First-principles data

Compound & Space group & System & Functional & Remark & Result \\
\hline
AlInO$_{3}$ & C2/m, #12 & - & r²SCAN & doubtful: the cell and its end members may not have kept one structure & enthalpy of mixing ΔH$_{mix}$ from the C2/m end members In$_{2}$O$_{3}$ and Al$_{2}$O$_{3}$ -15.76 meV per atom \\
NbP$_{6}$Ta$_{4}$W & Imm2, #44 & neutral vacant P site (Va$_{\mathrm{P}}$) (next to 2 Nb, 3 Ta and 1 W), 36-atom host supercell & r²SCAN & - & mean outward relaxation of the nearest neighbours around the defect -0.003 angstrom; largest displacement of a host atom 0.074 angstrom \\
IrBiO4 & P21/c & (001) surface, 11.0 Å film & N12 & - & theoretical E$_{gap}$ 0.00 eV \\
O$_{2}$Zr$_{3}$(10$\bar{1}$1) & R$\bar{3}$c, #167 & 6.9 Å thick layer & r2SCAN+D3(BJ) & - & work function φ 2.94 eV \\
cadmium silicon diphosphide chalcopyrite(110) & - & 10.0 Å thick layer & HSE & - & specific surface energy 0.78 J/m² \\
Sn2S3Te & P1 & Cl substituting for Te (site 1 of 2), 1 in 4 & LDA & doubtful: it includes the strain energy of another functional's geometry & substitutional energy -1.50 eV \\
Y5Pd4In & P4/mmm & (101) surface, 6.9 Å film & HSE & - & theoretical E$_{gap}$ 0.00 eV \\
UBi2O6 & P-3m1 & (10-11) surface, 9.5 Å film & HISS & - & IP 6.96 eV \\
C$_{7}$Hf$_{5}$Ti$_{2}$ & C2/m, #12 & N dopant on a C site (N$_{\mathrm{C}}$) (site 2 of 4), 1/21 substitution & HSE12s & - & mean density of states in a window of roughly ±0.4 eV centred on E$_{F}$ 0.095 states/eV per atom \\
Au$_{2}$TiZn$_{2}$(001) & Cmcm, #63 & 4.3 Å thick layer & HSE & - & theoretical E$_{gap}$ 0.00 eV \\
BiScZr & - & thin (001)-oriented layer, ~8 Å thick, indexed on the ordered crystal's axes & LDA & - & mean density of states in a window of roughly ±0.2 eV centred on E$_{F}$ 0.838 states/eV per atom \\
V$_{3}$W$_{5}$ & Im$\bar{3}$m, #229 & Mo dopant on a W site (Mo$_{\mathrm{W}}$) (next to 8 W), 1/20 substitution & PET-OMat-S (machine-learned potential) & - & substitutional energy -0.03 eV \\
Ge$_{4}$MoTi(110) & F222, #22 & 8.5 Å thick layer & GGA-PBEsol & - & mean density of states in a window of roughly ±0.2 eV centred on E$_{F}$ 0.584 states/eV per atom \\
Nb2VC2 & P4/mbm & - & GGA-PBEsol & - & transverse elastic wave velocity in the polycrystal 4.634 km s⁻¹; Debye temperature (elastic) 691.4 K \\
CuMn$_{2}$Pd$_{5}$ & I4/mmm, #139 & Co dopant on a Cu site (Co$_{\mathrm{Cu}}$), 1/4 substitution & r²SCAN & - & a 5.559 angstrom; c 7.486 angstrom; average distance from the dopant site to its 12 nearest neighbors 2.734 angstrom; volume change per atom 0.079 % \\
AgI$_{2}$Tl(100) & I4/mcm, #140 & 4.1 Å thick layer & HSE & - & specific surface energy 0.09 J/m² \\
InMg$_{5}$ & Cmmm, #65 & neutral antisite In on the Mg sublattice (In$_{\mathrm{Mg}}$) (site 3 of 3), 36-atom host supercell & SCAN & - & mean density of states in a window of roughly ±0.4 eV centred on E$_{F}$ 0.414 states/eV per atom \\
LaYO3 & R-3 & - & DD-RSH-CAM & - & theoretical largest spacing between adjacent energy levels near the Fermi level 6.603 eV; theoretical energy separation between the highest filled and lowest empty states 6.603 eV \\
lutetium orthotantalate (LuTaO$_{4}$) & P2$_{1}$/c, #14 & neutral native Ta interstitial (Ta$_{\mathrm{i}}$), 48-atom host supercell & r2SCAN+rVV10 & - & net spin magnetisation per cell 1 Bohr magnetons; maximum site-projected spin moment 0.204 Bohr magnetons \\
PtNb2Se6 & C2/m & neutral Se vacancy (site 1 of 3), 27-atom cell, from the pure elements & GGA-PBEsol & doubtful: it includes the strain energy of another functional's geometry & E$_{form}$ 2.72 eV \\
S$_{4}$Sb$_{4}$Se$_{4}$Si & Imm2, #44 & - & PBEsol+D3 & - & ΔH$_{f}$ -0.33 eV/atom \\
CoPd$_{2}$Pt$_{2}$(110) & I4/mmm, #139 & 5.7 Å thick layer & r²SCAN & - & ⟨d$_{NN}$⟩ 2.640 angstrom; film thickness (nucleus to nucleus) 3.887 angstrom; smallest interatomic separation 2.566 angstrom \\
NbO$_{5}$Ta & P4/nmm, #129 & - & GGA-PBEsol & - & volume per atom 14.1 Å3/atom \\
Cu2HgSnTe4 & I-42m & W substituting for Hg, 1 in 4 & r2SCAN+D3(BJ) & doubtful: the moment doesn't fit the electron count, so bands are partly filled on this k-mesh & theoretical energy separation between the highest filled and lowest empty states 0.000 eV \\